Simulation summary

Calculations on AuPbSb in #216 with PET-OMat-S (machine-learned potential) yield a bulk modulus of 56 GPa.
Calculations on CaCoGe in #129 (under 6 GPa pressure) with DFT-HSE06 yield a bulk modulus of 100 GPa.
Calculations on CuAu-I ordered InGaAs2 in P-4m2 with DFT-PBEsol yield a bulk modulus of 61 GPa.
Calculations on InGa₅PSb₅ in #156 with DFT-PBEsol yield a bulk modulus of 52 GPa.
Calculations on Hf₆SnSi in #200 with DFT-HSE06 yield a bulk modulus of 118 GPa.
With DFT-PBEsol, we obtain for YInOTe₂ in #129 a bulk modulus of 45 GPa.
Calculations on Sr₂CuO₂ClBr in #107 with MACE-MPA-0 (machine-learned potential) yield a bulk modulus of 49 GPa.
Calculations on NbMoAl₆ in #123 with DFT-PBEsol yield a bulk modulus of 140 GPa.
Calculations on HfZrSbP in #187 (constrained to the HfZrAsP lattice) with PET-MAD-S 1.6 (machine-learned potential) yield a bulk modulus of 163 GPa.
With PET-MAD-S 1.6 (machine-learned potential), we obtain for CuInSn in #216 a bulk modulus of 64 GPa.
With MACE-MPA-0 (machine-learned potential), we obtain for Ni₄Ag₃In₃ in #10 a bulk modulus of 85 GPa.
With PET-OMat-S (machine-learned potential), we obtain for Zr₃VGa₂C₂ in #164 a bulk modulus of 124 GPa.
Calculations on Ag₈Al in #139 with PET-OMat-S (machine-learned potential) yield a bulk modulus of 89 GPa.
With PET-OMat-S (machine-learned potential), we obtain for Fe₇Al₂ in #164 a bulk modulus of 148 GPa.
Calculations on TaAu6Sb in P4/mmm (on the lattice of TaPd6Sb) with DFT-HSE06 yield a bulk modulus of 320 GPa.
With PET-OMAD-S (machine-learned potential), we obtain for Ta₂Nb₂MoP₅ in #187 (P6̄m2 ordering, 20% unlike pairs) a bulk modulus of 191 GPa.
Calculations on Hf₂TiGeO₈ in #65 with MACE-MPA-0 (machine-learned potential) yield a bulk modulus of 199 GPa.
Calculations on Ga₄Te₂SeS in #160 with PET-OMAD-S+D3(BJ) (machine-learned potential) yield a bulk modulus of 36 GPa.
With rVV10, we obtain for SiS₂ in #137 a bulk modulus of 37 GPa.
Calculations on MoMn₃Pd₁₂ in #123 with SevenNet-0 (machine-learned potential) yield a bulk modulus of 125 GPa.
Calculations on WFeCo₆ in #139 (constrained to the WFeIr₆ lattice) with DFT-PBEsol yield a bulk modulus of 39 GPa.
Calculations on Ti₂Nb₄Ni₉ in #12 with DFT-PBEsol yield a bulk modulus of 199 GPa.
Calculations on PbSiTeO₆ in #188 with DFT-PBEsol yield a bulk modulus of 121 GPa.
Calculations on GeSe₂ in #164 with r2SCAN+rVV10 yield a bulk modulus of 38 GPa.